Relaxed structures from a DFT study of a Si vacancy near the interface of nitrided SiO2 on the polar faces of 4H-SiC

They can include metastable forms and reference structures, such as a clean host or a free molecule. Learned potentials proposed many of the starting structures, and made any amorphous part.

A periodic cell (C166H6N26O124Si243, charge -4), relaxed in HSE06:
565
Lattice="10.6704 11.089 0 -11.524 11.089 0 -0.4669 -0.38 26.8402" pbc="T T T"
C -3.536 11.77 0.583
C 7.558 11.802 0.558
C 0.008 18.833 0.586
C 3.295 7.293 0.724
C 0.21 7.951 0.717
C 1.609 13.117 0.749
C -9.421 13.208 0.744
C 2.93 18.39 0.727
N 0.001 0.266 0.784
C -0.989 3.014 0.836
C -4.751 6.531 0.788
N 7.987 8.643 0.768
C -1.401 14.002 0.835
C -5.232 17.528 0.798
C 1.217 5.07 0.9
N -2.721 8.792 0.931
N -5.68 9.565 0.914
N 5.322 9.59 0.9
N -0.559 10.963 0.939
C 0.785 16.075 0.889
N -1.846 5.856 1.041
N 2.424 10.242 0.979
N -8.633 10.266 0.961
N -6.504 12.467 0.967
N 4.571 12.471 0.961
N -4.431 14.673 1.012
N 6.668 14.712 0.999
N -7.329 15.373 1.012
N 3.768 15.371 1.006
N -2.292 16.89 1.024
Si 7.104 9.94 1.229
Si -6.058 7.859 1.342
Si 5.058 7.864 1.297
Si -1.051 9.285 1.332
Si -4.001 10.004 1.3
Si -1.799 12.218 1.345
Si 9.369 12.222 1.297
Si 1.509 19.613 1.289
Si 0.768 3.323 1.439
Si 2.954 5.517 1.448
Si -3.049 7.084 1.437
Si 1.998 8.545 1.359
Si -6.988 10.754 1.391
Si 4.122 10.758 1.396
Si 1.146 11.401 1.398
Si -9.975 11.452 1.353
Si -4.846 12.987 1.389
Si 6.273 12.98 1.359
Si -7.752 13.689 1.393
Si 3.338 13.679 1.395
Si 0.338 14.397 1.45
Si 2.495 16.62 1.434
Si -0.579 17.379 1.446
Si -3.511 18.198 1.381
Si -2.319 4.156 1.456
Si -0.156 6.25 1.495
Si -2.748 15.245 1.455
Si -5.689 15.848 1.468
Si 5.414 15.868 1.456
C -6.104 7.781 3.245
C 4.998 7.776 3.222
C -0.972 9.236 3.244
C -3.967 10.027 3.226
C 7.12 10.038 3.201
C -1.844 12.216 3.248
C 9.25 12.23 3.232
C 1.555 19.592 3.224
C 0.747 3.332 3.315
C -2.273 4.099 3.328
C 2.886 5.564 3.321
C -0.119 6.288 3.349
C -3.124 7.062 3.313
C 1.994 8.495 3.258
C -6.952 10.734 3.284
C 4.128 10.744 3.287
C -9.935 11.471 3.276
C 1.145 11.466 3.287
C -4.81 12.938 3.281
C 6.279 12.953 3.261
C -7.8 13.68 3.295
C 3.279 13.685 3.291
C 0.314 14.414 3.321
C -2.694 15.17 3.328
C -5.664 15.908 3.338
C 5.424 15.926 3.327
C 2.445 16.659 3.312
C -0.555 17.386 3.322
C -3.543 18.139 3.297
C -1.411 20.345 3.437
Si 6.725 8.308 3.847
Si 8.857 10.466 3.82
Si 0.293 1.581 3.876
Si 2.454 3.822 3.921
Si -0.55 4.551 3.93
Si -3.545 5.329 3.938
Si 4.594 6.068 3.913
Si 1.596 6.783 3.922
Si -1.41 7.534 3.924
Si -4.406 8.299 3.887
Si -7.422 9.008 3.864
Si 3.722 9.007 3.873
Si 0.725 9.736 3.893
Si -2.262 10.485 3.869
Si -5.256 11.227 3.9
Si 5.861 11.223 3.878
Si -8.252 11.952 3.902
Si 2.858 11.963 3.913
Si -0.131 12.697 3.906
Si -3.118 13.447 3.908
Si 7.988 13.43 3.889
Si -6.096 14.178 3.921
Si 5.001 14.179 3.905
Si 2.018 14.93 3.92
Si -0.979 15.675 3.917
Si -3.958 16.437 3.927
Si 4.141 17.157 3.915
Si 1.14 17.899 3.886
Si -1.833 18.675 3.889
Si 0.251 20.823 3.854
C 0.297 1.607 5.793
C 2.447 3.835 5.815
C -0.55 4.569 5.819
C -3.545 5.33 5.824
C 4.58 6.065 5.81
C 1.587 6.791 5.818
C -1.411 7.537 5.814
C -4.403 8.285 5.798
C 6.696 8.287 5.784
C -7.387 9.005 5.787
C 3.709 9.005 5.791
C 0.726 9.735 5.795
C -2.262 10.478 5.779
C 8.805 10.508 5.783
C -5.248 11.226 5.807
C 5.838 11.234 5.796
C -8.229 11.968 5.809
C 2.855 11.967 5.811
C -0.131 12.694 5.802
C -3.113 13.438 5.807
C 7.978 13.45 5.798
C -6.091 14.182 5.815
C 5.001 14.187 5.803
C 2.016 14.927 5.812
C -0.976 15.656 5.812
C -3.971 16.41 5.821
C 4.148 17.154 5.81
C 1.155 17.886 5.805
C -1.847 18.597 5.821
C 0.331 20.836 5.801
Si -1.411 20.351 6.333
Si 0.733 3.324 6.404
Si -2.268 4.082 6.404
Si 2.88 5.561 6.415
Si -0.128 6.3 6.412
Si -3.122 7.051 6.425
Si -6.112 7.788 6.416
Si 5.005 7.788 6.413
Si 2.012 8.512 6.425
Si -0.98 9.257 6.418
Si -3.972 10 6.415
Si 7.131 10.008 6.402
Si -6.963 10.728 6.411
Si 4.142 10.733 6.41
Si -9.942 11.453 6.395
Si 1.152 11.461 6.404
Si -1.837 12.2 6.401
Si 9.253 12.195 6.389
Si -4.818 12.949 6.422
Si 6.279 12.949 6.411
Si -7.797 13.687 6.412
Si 3.297 13.696 6.41
Si 0.304 14.43 6.406
Si -2.691 15.179 6.402
Si -5.668 15.915 6.42
Si 5.418 15.916 6.421
Si 2.436 16.664 6.408
Si -0.565 17.399 6.404
Si -3.54 18.14 6.413
Si 1.573 19.611 6.418
C -1.409 1.112 8.285
C 0.735 3.34 8.301
C -2.271 4.092 8.288
C -5.251 4.824 8.319
C 2.878 5.564 8.303
C -0.134 6.311 8.297
C -3.117 7.047 8.325
C -6.107 7.778 8.32
C 4.99 7.779 8.319
C -9.09 8.509 8.334
C 2.004 8.512 8.332
C -0.979 9.261 8.319
C -3.971 9.996 8.316
C 7.118 9.996 8.314
C -6.959 10.727 8.321
C 4.136 10.728 8.32
C -9.941 11.461 8.292
C 1.155 11.454 8.291
C -1.836 12.193 8.287
C -4.819 12.953 8.32
C 6.277 12.954 8.314
C -7.792 13.695 8.302
C 3.305 13.695 8.299
C 0.308 14.427 8.301
C -2.697 15.18 8.287
C -5.678 15.913 8.321
C 2.45 16.653 8.301
C -0.558 17.396 8.297
C -3.55 18.135 8.325
C -1.408 20.352 8.29
Si -1.005 2.837 8.862
Si -3.967 3.593 8.93
Si 1.164 5.096 8.885
Si -1.83 5.804 8.93
Si -4.828 6.548 8.941
Si 0.292 8.022 8.95
Si -2.687 8.773 8.94
Si -5.682 9.496 8.944
Si 5.421 9.496 8.943
Si -8.674 10.236 8.946
Si -11.644 10.979 8.916
Si -0.545 10.986 8.934
Si -3.54 11.72 8.934
Si 7.561 11.717 8.925
Si -6.53 12.456 8.935
Si 4.571 12.456 8.933
Si -9.492 13.167 8.884
Si 1.607 13.17 8.883
Si -1.433 13.931 8.862
Si -4.393 14.686 8.931
Si -7.379 15.417 8.945
Si 3.715 15.419 8.942
Si 0.735 16.191 8.885
Si -2.257 16.901 8.922
Si -5.251 17.64 8.941
Si -0.143 19.118 8.932
Si -3.107 19.866 8.921
Si -7.814 7.281 8.953
Si 3.29 7.28 8.952
Si 2.43 10.236 8.951
C -1.013 2.84 10.718
C 1.619 13.157 10.75
C -1.44 13.926 10.717
C -3.96 3.6 10.833
C 1.165 5.111 10.754
C -1.826 5.803 10.839
C -4.822 6.546 10.844
C -2.684 8.781 10.839
C -11.634 10.994 10.837
C -0.537 10.994 10.845
C -3.537 11.724 10.837
C 7.559 11.725 10.832
C -6.533 12.457 10.838
C 4.564 12.456 10.836
C -9.478 13.16 10.752
C -4.387 14.689 10.834
C 0.74 16.198 10.754
C -2.253 16.892 10.834
C -5.252 17.636 10.845
C -3.11 19.871 10.831
C -7.817 7.27 10.868
C 3.278 7.272 10.868
C 0.278 8.019 10.865
C -5.685 9.485 10.852
C 5.41 9.485 10.852
C -8.675 10.23 10.868
C 2.421 10.23 10.87
C -7.378 15.42 10.862
C 3.72 15.419 10.86
C -0.15 19.109 10.857
Si 0.731 3.337 11.136
Si 0.305 14.426 11.135
Si -1.389 1.145 11.424
Si -2.232 4.064 11.431
Si -3.108 7.049 11.431
Si -3.98 10.002 11.449
Si 7.119 10.001 11.442
Si -1.817 12.236 11.431
Si -4.826 12.965 11.434
Si 6.273 12.963 11.432
Si -2.659 15.157 11.428
Si -3.534 18.142 11.423
Si -5.233 4.823 11.473
Si 2.843 5.543 11.485
Si -0.121 6.278 11.483
Si -6.114 7.752 11.488
Si 4.984 7.753 11.488
Si -9.116 8.497 11.475
Si 1.984 8.496 11.482
Si -0.981 9.283 11.471
Si -6.961 10.728 11.454
Si 4.138 10.727 11.455
Si -9.938 11.485 11.489
Si 1.162 11.486 11.496
Si -7.822 13.692 11.455
Si 3.278 13.691 11.454
Si -5.66 15.915 11.473
Si 2.417 16.631 11.484
Si -0.549 17.37 11.475
Si -1.408 20.373 11.461
C 0.733 3.332 12.863
C 0.306 14.419 12.862
C -1.371 1.174 13.331
C -3.099 7.061 13.3
C -3.99 10.012 13.339
C 7.107 10.012 13.334
C -6.962 10.714 13.35
C -1.798 12.263 13.334
C -4.842 12.976 13.308
C 6.255 12.976 13.307
C -3.526 18.152 13.294
C -2.195 4.051 13.356
C -5.192 4.834 13.395
C 2.822 5.504 13.43
C -0.13 6.254 13.444
C -6.13 7.722 13.416
C 4.966 7.723 13.417
C -9.132 8.487 13.367
C 1.965 8.486 13.374
C -0.987 9.316 13.386
C 4.133 10.714 13.351
C -7.838 13.704 13.37
C 3.26 13.704 13.37
C -2.622 15.142 13.353
C -5.619 15.923 13.394
C 2.396 16.592 13.428
C -0.557 17.343 13.437
C -1.413 20.405 13.379
C -9.934 11.509 13.488
C 1.163 11.509 13.492
Si 0.356 1.842 13.882
Si -2.692 2.357 13.918
Si 2.208 3.738 13.877
Si -0.375 4.383 13.888
Si -3.432 5.333 13.917
Si -1.42 7.585 13.95
Si -7.417 8.984 13.919
Si 3.682 8.985 13.924
Si -2.297 10.559 13.939
Si 8.801 10.556 13.932
Si -5.272 11.253 13.936
Si 5.826 11.252 13.934
Si -0.071 12.933 13.885
Si -3.119 13.451 13.917
Si 1.782 14.828 13.876
Si -0.802 15.475 13.884
Si -3.859 16.426 13.913
Si -1.847 18.677 13.943
Si -4.4 8.266 13.963
Si 6.699 8.267 13.959
Si -8.193 11.98 13.996
Si 2.906 11.981 13.998
Si -6.104 14.219 13.982
Si 4.994 14.218 13.983
Si -6.547 5.962 14.052
Si 4.55 5.962 14.052
Si 1.565 6.734 14.08
Si -10.382 9.747 14.055
Si 0.716 9.747 14.061
Si 1.137 17.825 14.07
C 0.731 3.301 15.176
C 0.305 14.393 15.175
H -4.382 8.263 15.444
H 6.716 8.264 15.44
O -3.132 5.458 15.533
O -7.613 8.943 15.544
O 3.483 8.944 15.549
O -3.564 16.552 15.528
O -2.712 2.188 15.56
O -2.551 10.745 15.576
O 8.546 10.738 15.57
O -7.886 12.062 15.622
O 3.211 12.064 15.624
O -3.138 13.284 15.559
O 4.546 5.672 15.696
N -1.588 7.781 15.666
N -5.226 11.504 15.682
N 5.868 11.502 15.679
N -6.151 14.194 15.747
N 4.948 14.195 15.75
O 4.122 16.761 15.697
N -2.015 18.875 15.659
N 0.734 9.434 15.81
N 0.309 20.522 15.804
N 1.631 6.803 15.866
N 1.201 17.89 15.851
Si 7.49 11.839 16.179
Si -3.607 11.85 16.182
H 0.715 3.272 16.264
Si -8.971 8.442 16.273
Si 2.127 8.446 16.283
Si -6.47 12.558 16.28
Si 4.628 12.557 16.282
H 0.289 14.366 16.263
Si -2.101 6.326 16.424
Si -2.534 17.422 16.417
O -0.732 5.452 16.703
Si -0.616 8.781 16.691
Si -6.507 15.582 16.729
Si 4.591 15.583 16.732
O -1.167 16.543 16.691
Si -1.041 19.872 16.686
Si 0.613 6.268 17.182
Si 0.182 17.355 17.164
O -4.968 5.18 17.708
O -2.868 6.771 17.745
O 0.029 7.692 17.72
O -5.391 16.263 17.699
O -3.302 17.876 17.734
O -0.4 18.777 17.711
O -8.52 8.44 17.801
O 2.576 8.459 17.813
O -1.312 9.7 17.825
O 7.481 11.937 17.758
O -3.613 11.966 17.761
O -7.588 15.017 17.843
O 3.512 15.016 17.847
O -1.727 20.796 17.82
O -6.62 12.601 17.895
O 4.475 12.6 17.899
Si -4.212 6.351 18.521
Si -4.628 17.422 18.523
O 1.157 5.669 18.611
O 0.738 16.746 18.58
O 5.975 7.649 18.726
O -5.127 7.678 18.68
O 0.286 0.668 18.829
O -0.134 11.743 18.82
Si -7.517 13.667 18.754
Si 3.578 13.667 18.758
O -9.002 13.074 18.958
O 2.09 13.076 18.957
Si -1.074 10.477 19.217
Si -1.496 21.567 19.218
Si -8.636 8.856 19.341
O -5.063 10.342 19.302
O 6.039 10.315 19.313
Si -3.897 11.476 19.264
Si 7.199 11.452 19.263
Si 2.47 8.863 19.357
O -9.026 10.423 19.367
O 2.085 10.431 19.402
Si -9.799 11.832 19.574
Si 1.297 11.835 19.579
Si -5.56 8.842 19.725
Si 5.547 8.821 19.762
O -2.518 10.839 19.763
O 8.581 10.826 19.762
O -3.649 5.818 19.929
O -4.041 16.845 19.899
Si 0.682 6.383 20.036
O -7.15 8.778 19.954
O 3.951 8.762 19.974
Si 0.282 17.443 20.018
O -0.955 6.208 20.118
O 1.426 7.847 20.076
O -4.095 12.817 20.133
O 6.993 12.806 20.11
O -1.351 17.264 20.136
O 1.005 18.919 20.065
O -6.885 13.855 20.215
O 4.193 13.852 20.226
O -0.372 9.835 20.565
O -0.787 20.922 20.559
O -2.173 3.873 20.82
Si -2.288 5.502 20.753
Si -2.699 16.584 20.772
O -2.582 14.955 20.895
O -4.883 8.458 21.125
O 6.215 8.452 21.169
O -10.097 11.965 21.167
O 0.973 11.979 21.168
Si -3.175 2.689 21.318
O 0.851 16.717 21.344
O 1.189 5.687 21.404
Si -3.606 13.78 21.357
Si -6.395 13.687 21.749
Si 4.718 13.668 21.747
Si -10.882 10.693 21.844
Si 0.21 10.696 21.844
O -4.98 14.467 21.885
O 6.126 14.463 21.86
O -3.461 10.376 22.15
O 7.632 10.398 22.144
O -2.517 6.084 22.227
O 5.055 12.136 22.154
O -6.055 12.159 22.177
O -2.983 17.234 22.198
O -2.45 1.821 22.466
Si -4.483 9.184 22.497
Si 6.637 9.196 22.532
O -2.903 12.888 22.508
O -7.552 14.191 22.726
O -0.573 0.073 22.759
O -9.833 9.928 22.8
O 1.276 9.937 22.791
O -1.003 11.142 22.782
O 3.592 14.153 22.771
Si 1.305 5.786 23.018
Si -2.565 11.388 23.025
Si 8.539 11.412 23.013
Si 0.871 16.813 22.965
O -5.758 9.808 23.244
O 5.354 9.813 23.278
O -3.771 8.109 23.41
O 1.84 4.359 23.505
Si -3.348 6.569 23.511
O 2.363 6.913 23.462
O 7.368 8.145 23.457
O 1.477 15.426 23.488
Si -3.752 17.687 23.534
O 1.811 18.009 23.478
Si -6.231 11.314 23.554
Si 4.895 11.328 23.559
O -0.58 17.019 23.598
O -4.648 5.639 23.72
O -5.077 16.777 23.714
O -0.074 6.133 23.766
O -7.792 11.297 23.844
O 3.323 11.308 23.846
Si 3.181 3.645 24.028
Si 2.791 14.713 24.054
Si -9.06 10.364 24.176
Si 2.068 10.361 24.158
O -6.528 7.265 24.471
O -2.933 11.045 24.573
O 8.168 11.092 24.552
O 4.203 4.674 24.726
O 4.612 7.293 24.666
Si -5.807 5.857 24.825
O -2.422 6.579 24.806
Si -8.102 7.51 24.773
Si 3.026 7.514 24.807
O -5.382 11.921 24.803
O 5.736 11.981 24.78
O 3.817 15.717 24.785
O -2.792 17.615 24.795
Si 5.315 5.84 24.853
O -8.498 9.052 24.899
O 2.602 9.051 24.899
O -8.87 13.615 25.046
Si -0.952 6.057 25.133
O 1.117 11.21 25.129
O -9.997 11.25 25.116
O 2.213 13.609 25.078
Si -1.323 17.043 25.057
O -0.019 2.217 25.249
O -0.48 13.181 25.249
O -2.785 2.348 25.345
O -3.24 13.386 25.369
O -1.567 15.472 25.421
O -1.131 4.486 25.468
Si -3.925 11.908 25.557
Si 7.197 11.946 25.561
Si 1.435 1.661 25.737
Si 1.006 12.718 25.723
Si -1.35 2.921 25.874
Si -1.786 13.948 25.862
O -0.445 17.981 26.018
O 2.562 6.724 26.144
O 2.298 17.795 26.142
O -5.036 5.98 26.223
O -0.285 7.153 26.157
O -5.447 16.889 26.248
H 0.349 15.718 26.64
H 0.788 4.69 26.651
